Simulation summary

Calculations on La4SnTe3 in P2/c with r2SCAN yield a magnetization M of 0.00 μB/atom.
With Boltzmann equation in r2SCAN+rVV10, we obtain for monoclinic ordered Bi$_2$Te$_{1.5}$S$_{1.5}$ in Cm (temperature: 300) a direction-averaged lattice contribution to the thermal conductivity at 300 K from Boltzmann transport theory at the r2SCAN level of 1.45 W/m·K, a smallest principal value of the lattice thermal conductivity tensor at 300 K from r²SCAN with van der Waals interactions of 0.409 W/m·K, a r2SCAN Boltzmann-transport lattice thermal conductivity anisotropy (highest/lowest direction) at 300 K of 5.17, a mean phonon Γ/ω (r2SCAN+vdW, 300 K) of 4.1 % and a relative coherence contribution to the lattice thermal conductivity at 300 K (BTE, r2SCAN) of 11.62 %.
Calculations on rhombohedral Lu$_2$(CN$_2$)$_3$ in R32 with r2SCAN+rVV10 yield a mass per unit volume of 4.74 g/cc, a signed distance to the hull of all other phases (positive above) of 54 meV/atom and a cohesive energy of 6.44 eV atom⁻¹.
Calculations on the (0001) surface of LiLaSe2 in R-3m with r2SCAN yield a surface energy per unit area of 0.27 J/m^2.
Calculations on cubic samarium tin oxide (Sm$_2$Sn$_2$O$_7$) in Fd-3m (temperature: 300, grain: 20, mass of: Sm, mass: 30.0) with Boltzmann equation in the hybrid HSE06, with Sm's mass set to 30 yield a ⟨κ$_l$⟩ (300 K, BTE, HSE06, one element assigned a different mass) of 6.06 W/m·K, a largest principal value of the HSE06 BTE lattice thermal conductivity tensor at 300 K after mass substitution on one element of 6.06 W/m·K, a HSE06 Boltzmann-transport lattice thermal conductivity κ$_l$ along the poorest-conducting direction at 300 K after mass substitution on one element of 6.06 W/m·K, a phonon thermal conductivity anisotropy (highest/lowest direction) at 300 K from the Boltzmann equation in HSE06, with mass substitution on one element of 1.00, an average isotopically pure lattice thermal conductivity at 300 K (BTE, HSE06, atomic mass of one element changed) of 6.09 W/m·K and an average phonon linewidth-to-frequency ratio at 300 K from the HSE06 Boltzmann transport equation with the mass of one element altered of 3.04 %.
With evGW0, we obtain for tetragonal Y$_2$Ge$_2$O$_7$ a calculated band gap of 6.95 eV.
With r2SCAN, we obtain for PrPd2Ga3 in P6/mmm a mass per unit volume of 8.64 g/cc, a signed distance to the hull of all other phases (positive above) of 19 meV/atom and a DOS at the Fermi level of 0.36 per eV per atom.
Calculations on hexagonal indium aluminum oxide (InAlO$_3$) in P6$_3$/mmc with HSE06 yield a calculated lowest direct bandgap of 4.44 eV, a calculated band gap including spin-orbit coupling of 4.11 eV, a mass per unit volume of 5.83 g/cc and a signed distance to the hull of all other phases (positive above) of 36 meV/atom.
Calculations on cubic ordered Hg$_{0.25}$Cd$_{0.75}$Te in P-43m with DD-RSH-CAM with spin-orbit coupling yield a calculated bandgap difference (lowest direct − fundamental, DD-RSH-CAM) of 0.00 eV.
Calculations on AgInGeS4 in I-4, no. 82 with r2SCAN+rVV10 yield a maximum phonon frequency ω$_{max}$ at the Gamma point (no NAC) of 391 cm-1, a ν (strongest IR line) of 355 cm-1, an IR intensity ratio I$_{max}$/ΣI of 39 %, an IR intensity of the strongest mode of 722 km/mol per formula unit and a volume-normalized sum of all IR mode intensities of 11.48 km/mol per Å³.
Calculations on Hf3Se2 in P63/mmc with vdW-DF-cx yield a formation enthalpy of -1.02 eV atom⁻¹.
Calculations on greenockite (CdS) with r2SCAN yield a G of 17 GPa and an E of 47 GPa. When it is measured, the shear modulus is 15 GPa (hexagonal, polycrystal, 293 K) and the Young's modulus is 45 GPa.
Calculations on tetragonal barium beryllium nitride (BaBe$_2$N$_2$) in I4/mcm with r2SCAN yield a mass per unit volume of 4.53 g/cc, a signed distance to the hull of all other phases (positive above) of -109 meV/atom and a cohesive energy of 4.99 eV atom⁻¹.
With strained cells' stresses (r2SCAN+rVV10), we obtain for PbSnO3 in R-3 (temperature: 900, carriers: electrons, doping: 19) a longitudinal elastic stiffness given to AMSET of 86 GPa.
Calculations on ThCr2Si2-type SrRh$_2$As$_2$ with r2SCAN, with independent particles yield an extinction coefficient k of the film at 365 nm of 1.86 and a thin-film refractive index (n) at λ = 365 nm of 2.34.
Calculations on monoclinic scandium indium sulfide (Sc$_2$InS$_4$) in C2/m with G0W0 with spin-orbit coupling yield a calculated band gap of 1.77 eV.